Simulation summary

Rb2HgNp3O12 (C2/m) | HSE06 hybrid DFT | calculated bandgap energy: 2.70 eV
LiTlTeS₃ (Cmcm, no. 63) | HSE06 hybrid DFT | calculated bandgap energy: 0.00 eV
NaLuBeSe₃ (Cmcm, no. 63) | r2SCAN meta-GGA | calculated bandgap energy: 2.52 eV
Rb₃Li₂RhF₉ (P3̄m1, no. 164) | HSE06 hybrid DFT | calculated bandgap energy: 2.27 eV
BaCo₂P₂ (P3₂21, no. 154) | r2SCAN meta-GGA | calculated bandgap energy: 0.20 eV
La₃(BO₃)S₃ (P1̄, no. 2) | HSE06 hybrid DFT | calculated bandgap energy: 2.50 eV
Rb₅TaTl₂As₄ (Pnma, no. 62) | HSE06 hybrid DFT | calculated bandgap energy: 2.09 eV
Ca₅Ge₃O₁₁ (P1̄, no. 2) | GW (G0W0@r²SCAN) | calculated bandgap energy: 6.22 eV
PbMgNiO₄ (Imma, no. 74) | HSE06 hybrid DFT | calculated bandgap energy: 1.95 eV
K₂PrErSe₄ (P2/m, no. 10) | HSE06 hybrid DFT (remark: 4f levels left out) | calculated bandgap energy: 2.62 eV
SrZr(AsO₄)₂ (P3̄m1, no. 164) | r2SCAN meta-GGA | calculated bandgap energy: 4.20 eV
CaY₂Rh₉ (R3̄m, no. 166) | r2SCAN meta-GGA | calculated bandgap energy: 0.00 eV
Ca₂RhP (Amm2, no. 38) | HSE06 hybrid DFT | calculated bandgap energy: 0.00 eV
Cu₂Se (C2/m, no. 12) | HSE06 hybrid DFT | calculated bandgap energy: 0.00 eV; vs measured: Cu2Se (cubic, Fm-3m): band gap = 1.4 eV (indirect)
NaNiUS4 (P21/m) | HSE06 hybrid DFT | calculated bandgap energy: 0.00 eV
Sr₄Ti₃IrO₁₂ (P4/m, no. 83) | HSE06 hybrid DFT | calculated bandgap energy: 1.55 eV
Hg₃RuF₆ (P3̄1m, no. 162) | HSE06 hybrid DFT | calculated bandgap energy: 0.00 eV
Ba3AgIn (Cmcm) | r²SCAN+rVV10 | calculated bandgap energy: 0.00 eV
Cr2FeB2 (P4/mbm) | r2SCAN meta-GGA | calculated bandgap energy: 0.00 eV
YPd₃Au₃ (R3̄, no. 148) | HSE06 hybrid DFT | calculated bandgap energy: 0.00 eV
K2SnO3 (Pnma) | HSE06 hybrid DFT | calculated bandgap energy: 3.93 eV
Na4Np3TaN8 (R-3m) | HSE06 hybrid DFT | calculated bandgap energy: 1.73 eV
Na₂MgZr₂Se₆ (C2/m, no. 12) | HSE06 hybrid DFT | calculated bandgap energy: 1.72 eV
BaCaCu₂As₂ (P3̄m1, no. 164) | HSE06 hybrid DFT | calculated bandgap energy: 0.12 eV